Computed values

- NaAlAsH in P6_3mc, hexagonal: PET-OMat-S (machine-learned potential) (remark: without LO-TO splitting) highest zone-center phonon 1618 cm⁻¹